{"compound": "SiC3O8", "space_group": "C2", "method": "r²SCAN", "bulk modulus [GPa]": 96}
{"compound": "Y3Sc3CuSi2", "space_group": "P-62m", "method": "GGA-PBEsol", "bulk modulus [GPa]": 77}
{"compound": "KNa2RbAg2Bi2", "space_group": "Pm", "method": "GGA-PBEsol", "bulk modulus [GPa]": 19}
{"compound": "TaIrGe", "space_group": "F-43m", "method": "GGA-PBEsol", "bulk modulus [GPa]": 216}
{"compound": "HfNb3Zn4", "space_group": "I4/mmm", "method": "MACE-MPA-0 (machine-learned potential)", "bulk modulus [GPa]": 144}
{"compound": "Ga4C2SSe", "space_group": "I-4", "method": "GGA-PBEsol", "bulk modulus [GPa]": 107}
{"compound": "CrAl4", "space_group": "Im-3m", "method": "SevenNet-0 (machine-learned potential)", "bulk modulus [GPa]": 113}
{"compound": "CaY2Pt3", "space_group": "P4/mmm", "method": "MACE-MPA-0 (machine-learned potential)", "bulk modulus [GPa]": 81}